| Crystal | Space group | Case | Functional | Remark | Result | measured |
|---|---|---|---|---|---|---|
| MgCdPbO4 | Imma | - | r2SCAN meta-GGA | doubtful: it includes the strain energy of another functional's geometry | mixing energy relative to Cd2PbO4 and Mg2PbO4 in the Fd-3m structure 36.73 meV atom⁻¹ | - |
| Ni2MnIn (110) surface | Fm-3m, no. 225 | 6.4 Å thick | DFT-LDA | - | electronic density of states near the Fermi level (within about 0.2 eV) 0.669 states/eV per atom; spin polarisation near the Fermi level -13.72 %; highest spin moment of any atom 3.783 Bohr magnetons | - |
| Ba2IrO4 | - | (001)-oriented film, approximately 13 Å thick, indexed in the unit cell of the ordered structure | DFT-LDA | - | WF 2.36 eV | - |
| BiRuO3 | R3c, no. 161 | - | r2SCAN meta-GGA | doubtful: it includes the strain energy of another functional's geometry | E_f -1.09 eV per atom | - |
| η-AuSn4 (110) surface | Ccce, no. 68 | 5.7 Å thick | r2SCAN meta-GGA | - | surface energy 0.34 J/m2 | - |
| Ni20B6Sn3 | Fm-3m, no. 225 | neutral vacant Ni site (VNi) (14-fold site), 29-atom supercell | DFT-LDA | - | highest spin moment of any atom 0.000 Bohr magnetons | - |
| InGaN2 (11-20) surface | P3m1, no. 156 | 6.6 Å thick | DFT-LDA | - | IP 5.75 eV | - |
| In3Al3SbP2As3 | P31m | - | DFT-LDA | doubtful: it includes the strain energy of another functional's geometry | E_f -0.27 eV per atom | - |
| NbWTi2O8 | Immm | - | SevenNet-l3i5 (machine-learned potential) | - | atomic volume 11.6 Å3/atom | - |
| AlB2-type titanium diboride | - | - | GGA-PBEsol | - | electronic density of states near the Fermi level (within about 0.4 eV) 0.133 states/eV per atom | - |
| In4Ga2P3As3 | Cm, no. 8 | - | RPBE | - | computed bandgap energy 0.00 eV | - |
| Hf2TaGe4Si2 | C222, no. 21 | - | SCAN | - | electronic density of states near the Fermi level (within about 0.4 eV) 0.262 states/eV per atom | - |
| Ba2LaNbO6 (010) surface | C2/m, no. 12 | 6.1 Å thick | GGA-PBE | - | computed bandgap energy 2.21 eV | - |
| rhombohedral chromium(III) chloride | - | atomically thin sheet, 2 ML | r2SCAN+rVV10 | - | IP 7.38 eV | - |
| 2H-VS2 | P63/mmc | sheet, 2 layers | PBE+D3(BJ) | - | computed bandgap energy 0.00 eV | - |
| TiAlSi | Fdd2 | - | GGA-PBEsol | - | atomic volume 15.0 Å3/atom | - |
| Si3CGe2 | P3m1 | - | GGA-PBE | - | lattice parameter along the a axis 3.672 Å; cell parameter along the c axis 18.51 Å | - |
| W2MoS5Se | Cm, no. 8 | - | PBE+D3(BJ) | - | CBM effective mass 0.66 mₑ | - |
| niobium nitride | I41md, no. 109 | - | GGA-PBEsol | - | E_f -1.34 eV per atom | NbN (phase not stated): formation enthalpy -59 kcal/mol (298 K) |
| FeB-type HfSi | Pnma | (001) surface, 7.8 Å film | GGA-PBEsol | - | average nearest-neighbor distance ⟨dNN⟩ 2.539 Å; height difference between the highest and lowest nuclei in the film 6.784 Å; shortest interatomic distance 2.412 Å | - |
| GeBi2Te4 | - | sheet | GGA-PBEsol | - | lattice parameter along the a axis 4.255 Å; separation of the outermost nuclei along the surface normal 11.11 Å | - |
| InGaAl2N4 | P-42m, no. 111 | Hg substituting for Al (HgAl), site fraction 1/8 | DFT-LDA | doubtful: it includes the strain energy of another functional's geometry | substitution energy 5.70 eV | - |
| Si3GeSn2 | I-4m2 | - | PW91 | - | reciprocal of the direction-averaged inverse hole effective mass 0.088 mₑ | - |
| MgZnO2 | C2/m | (010) surface, 6.1 Å film | DFT-LDA | doubtful: it includes the strain energy of another functional's geometry | surface energy 2.03 J/m2 | - |